Simulation summary

1. [Zr(C₂H₄NO₂)(C₂H₅NO₂)(OH)(H₂O)₃]2+ cation in aqueous media, pentagonal bipyramidal, singlet, ligand bound by 1 amine N and 2 carboxyl O, protonated at amine N; ligand, in any protonation state: glycinate: B3LYP-D4/C-PCM with 12 explicit outer waters Zr–O(ligand carboxyl) bond distance (mean) 2.170 angstrom, mean coordination bond length ⟨Zr–N(amine)⟩ 2.356 angstrom, d_avg(Zr–OH) 1.945 angstrom, ⟨r(Zr–OH2)⟩ 2.250 angstrom, number of H-bonds donated by the solute to the outer waters 8, number of hydrogen bonds accepted from outer-sphere water molecules 5